First-principles data

TASK run on a Ga vacancy near the interface of Al2SiO5 on GaN(0001), 6.1 Å into the GaN from interface 1, the Ga face, (0001), of GaN against Al2SiO5, at a site bonded to 4 N (remark: one site in one model; shallow levels aren't counted; the defect moves or rebonds away from this site) finished: equilibrium charge state with EF = E_VBM of GaN = 3 e, q(EF = E_CBM), GaN = -3 e